Computed values

cubic yttrium dialuminide in Fd-3m; DFT (r2SCAN); r2SCAN electron-phonon resistivity at room temperature in the lowest-resistivity direction, including any SOC correction 28.42 μΩ-cm
cubic Al2Nb3C in P4_132; DFT (r2SCAN); r2SCAN electron-phonon resistivity at room temperature in the lowest-resistivity direction, including any SOC correction 71.83 μΩ-cm
rhombohedral Ti3N2 in R-3c; DFT (r2SCAN); r2SCAN electron-phonon resistivity at room temperature in the lowest-resistivity direction, including any SOC correction 35.16 μΩ-cm
Nb3AlC2 in P63/mmc, spin-orbit: if heavy; DFT (r2SCAN); r2SCAN electron-phonon resistivity at room temperature in the lowest-resistivity direction, including any SOC correction 50.24 μΩ-cm; resistivity along the most resistive direction divided by that along the least resistive (r²SCAN, any spin-orbit correction included) 1.66; phonon-limited resistivity at 77 K from the Ziman formula (r2SCAN, including any spin-orbit correction) 5.16 μΩ-cm; d ln ρe-ph/dT at room temperature (r2SCAN, SOC-corrected where applicable) 0.455 % per K; r2SCAN Drude scattering time τ of electrons at room temperature, including any SOC correction 15.0 fs; ħω_p (r2SCAN, incl. any SOC correction) 2.37 eV
YZr4N4 in C2/m, spin-orbit: if heavy; DFT (r2SCAN); r2SCAN electron-phonon resistivity at room temperature in the lowest-resistivity direction, including any SOC correction 40.73 μΩ-cm; resistivity along the most resistive direction divided by that along the least resistive (r²SCAN, any spin-orbit correction included) 1.47; phonon-limited resistivity at 77 K from the Ziman formula (r2SCAN, including any spin-orbit correction) 4.42 μΩ-cm; d ln ρe-ph/dT at room temperature (r2SCAN, SOC-corrected where applicable) 0.426 % per K; r2SCAN Drude scattering time τ of electrons at room temperature, including any SOC correction 6.9 fs; ħω_p (r2SCAN, incl. any SOC correction) 3.88 eV
tetragonal Zn2RuSc in I4/mmm; DFT (r2SCAN); r2SCAN electron-phonon resistivity at room temperature in the lowest-resistivity direction, including any SOC correction 13.63 μΩ-cm
monoclinic NbZr4C5 in C2/m, spin-orbit: if heavy; DFT (r2SCAN); r2SCAN electron-phonon resistivity at room temperature in the lowest-resistivity direction, including any SOC correction 20.43 μΩ-cm; resistivity along the most resistive direction divided by that along the least resistive (r²SCAN, any spin-orbit correction included) 1.20; phonon-limited resistivity at 77 K from the Ziman formula (r2SCAN, including any spin-orbit correction) 1.74 μΩ-cm; phonon-limited (1/ρ)(dρ/dT) at room temperature 0.476 % per K; r2SCAN Drude scattering time τ of electrons at room temperature, including any SOC correction 11.5 fs; ħω_p (r2SCAN, incl. any SOC correction) 4.35 eV
tetragonal Ga7CuSr2 in P4mm, spin-orbit: if heavy; DFT (r2SCAN); r2SCAN electron-phonon resistivity at room temperature in the lowest-resistivity direction, including any SOC correction 16.20 μΩ-cm; resistivity along the most resistive direction divided by that along the least resistive (r²SCAN, any spin-orbit correction included) 2.74; phonon-limited resistivity at 77 K from the Ziman formula (r2SCAN, including any spin-orbit correction) 3.84 μΩ-cm; d ln ρe-ph/dT at room temperature (r2SCAN, SOC-corrected where applicable) 0.351 % per K; r2SCAN Drude scattering time τ of electrons at room temperature, including any SOC correction 8.5 fs; ħω_p (r2SCAN, incl. any SOC correction) 5.31 eV
Ag8Al in P-31m, spin-orbit: if heavy; DFT (r2SCAN); r2SCAN electron-phonon resistivity at room temperature in the lowest-resistivity direction, including any SOC correction 3.93 μΩ-cm; resistivity along the most resistive direction divided by that along the least resistive (r²SCAN, any spin-orbit correction included) 1.19; phonon-limited resistivity at 77 K from the Ziman formula (r2SCAN, including any spin-orbit correction) 0.81 μΩ-cm; d ln ρe-ph/dT at room temperature (r2SCAN, SOC-corrected where applicable) 0.352 % per K; r2SCAN Drude scattering time τ of electrons at room temperature, including any SOC correction 18.1 fs; ħω_p (r2SCAN, incl. any SOC correction) 7.82 eV
AlTi2C MAX phase, spin-orbit: if heavy; DFT (r2SCAN); r2SCAN electron-phonon resistivity at room temperature in the lowest-resistivity direction, including any SOC correction 8.37 μΩ-cm; resistivity along the most resistive direction divided by that along the least resistive (r²SCAN, any spin-orbit correction included) 3.95; phonon-limited resistivity at 77 K from the Ziman formula (r2SCAN, including any spin-orbit correction) 0.66 μΩ-cm; phonon-limited (1/ρ)(dρ/dT) at room temperature 0.449 % per K; r2SCAN Drude scattering time τ of electrons at room temperature, including any SOC correction 28.1 fs; ħω_p (r2SCAN, incl. any SOC correction) 3.95 eV
Ti3AlO in Cmcm; DFT (r2SCAN); r2SCAN electron-phonon resistivity at room temperature in the lowest-resistivity direction, including any SOC correction 26.79 μΩ-cm
tetragonal YSi3 in I4/mmm; DFT (r2SCAN); r2SCAN electron-phonon resistivity at room temperature in the lowest-resistivity direction, including any SOC correction 35.40 μΩ-cm
orthorhombic Ti5ON4 in Immm; DFT (r2SCAN); r2SCAN electron-phonon resistivity at room temperature in the lowest-resistivity direction, including any SOC correction 26.79 μΩ-cm
tetragonal CoCaSiN in P4/nmm; DFT (r2SCAN); r2SCAN electron-phonon resistivity at room temperature in the lowest-resistivity direction, including any SOC correction 43.15 μΩ-cm
orthorhombic ZnZr2C in Cmcm; DFT (r2SCAN); r2SCAN electron-phonon resistivity at room temperature in the lowest-resistivity direction, including any SOC correction 25.63 μΩ-cm
tetragonal Zn3Ni in I4/mmm; DFT (r2SCAN); r2SCAN electron-phonon resistivity at room temperature in the lowest-resistivity direction, including any SOC correction 7.72 μΩ-cm
trigonal Al2Zn in P-3m1; DFT (r2SCAN); r2SCAN electron-phonon resistivity at room temperature in the lowest-resistivity direction, including any SOC correction 3.43 μΩ-cm
ScAlGe in Cmcm; DFT (r2SCAN); r2SCAN electron-phonon resistivity at room temperature in the lowest-resistivity direction, including any SOC correction 16.05 μΩ-cm
cubic Sc4As3S in Pm-3m; DFT (r2SCAN); r2SCAN electron-phonon resistivity at room temperature in the lowest-resistivity direction, including any SOC correction 19.27 μΩ-cm
orthorhombic AgPd2Ca2 in Immm; DFT (r2SCAN); r2SCAN electron-phonon resistivity at room temperature in the lowest-resistivity direction, including any SOC correction 5.91 μΩ-cm
tetragonal InZr4Ge7 in I-4m2; DFT (r2SCAN); r2SCAN electron-phonon resistivity at room temperature in the lowest-resistivity direction, including any SOC correction 26.48 μΩ-cm
Nb5Si2As in I4/mcm; DFT (r2SCAN); r2SCAN electron-phonon resistivity at room temperature in the lowest-resistivity direction, including any SOC correction 23.78 μΩ-cm
monoclinic TiSc4N5 in C2/m, spin-orbit: if heavy; DFT (r2SCAN); r2SCAN electron-phonon resistivity at room temperature in the lowest-resistivity direction, including any SOC correction 16.79 μΩ-cm; resistivity along the most resistive direction divided by that along the least resistive (r²SCAN, any spin-orbit correction included) 1.35; phonon-limited resistivity at 77 K from the Ziman formula (r2SCAN, including any spin-orbit correction) 0.87 μΩ-cm; phonon-limited (1/ρ)(dρ/dT) at room temperature 0.501 % per K; r2SCAN Drude scattering time τ of electrons at room temperature, including any SOC correction 17.2 fs; ħω_p (r2SCAN, incl. any SOC correction) 3.91 eV
tetragonal Ru2LaSi2 in I4/mmm; DFT (r2SCAN); r2SCAN electron-phonon resistivity at room temperature in the lowest-resistivity direction, including any SOC correction 10.02 μΩ-cm
monoclinic Zr4C3 in C2/m; DFT (r2SCAN); r2SCAN electron-phonon resistivity at room temperature in the lowest-resistivity direction, including any SOC correction 23.08 μΩ-cm
tetragonal TcNbSc in P4/nmm; DFT (r2SCAN); r2SCAN electron-phonon resistivity at room temperature in the lowest-resistivity direction, including any SOC correction 12.54 μΩ-cm; phonon-limited resistivity–density product at room temperature 111.2 μΩ cm g/cm³
YNiGe2 in Cmcm; DFT (r2SCAN); r2SCAN electron-phonon resistivity at room temperature in the lowest-resistivity direction, including any SOC correction 21.64 μΩ-cm
monoclinic Ga4La3Ge4 in P2/m; DFT (r2SCAN); r2SCAN electron-phonon resistivity at room temperature in the lowest-resistivity direction, including any SOC correction 28.50 μΩ-cm
cubic AgPd4Pr in F-43m; DFT (r2SCAN); r2SCAN electron-phonon resistivity at room temperature in the lowest-resistivity direction, including any SOC correction 26.18 μΩ-cm
Sr3Cd11 in Immm; DFT (r2SCAN); r2SCAN electron-phonon resistivity at room temperature in the lowest-resistivity direction, including any SOC correction 25.13 μΩ-cm
Ti2GeSi3 in Amm2, spin-orbit: if heavy; DFT (r2SCAN); r2SCAN electron-phonon resistivity at room temperature in the lowest-resistivity direction, including any SOC correction 14.83 μΩ-cm; resistivity along the most resistive direction divided by that along the least resistive (r²SCAN, any spin-orbit correction included) 2.66; phonon-limited resistivity at 77 K from the Ziman formula (r2SCAN, including any spin-orbit correction) 1.34 μΩ-cm; phonon-limited (1/ρ)(dρ/dT) at room temperature 0.422 % per K; r2SCAN Drude scattering time τ of electrons at room temperature, including any SOC correction 26.0 fs; ħω_p (r2SCAN, incl. any SOC correction) 3.16 eV
orthorhombic Zn2PdCa2 in Immm; DFT (r2SCAN); r2SCAN electron-phonon resistivity at room temperature in the lowest-resistivity direction, including any SOC correction 16.41 μΩ-cm